Simulation summary

- TlPdSe in C2/m: r²SCAN+rVV10 calculated electronic band gap 0.00 eV
- CuNiO2 in P6_3/mmc: r²SCAN+U interband part of Im ε(ω) at a photon energy of 3 eV 0.84, interband part of Im ε(ω) at a photon energy of 5 eV 6.1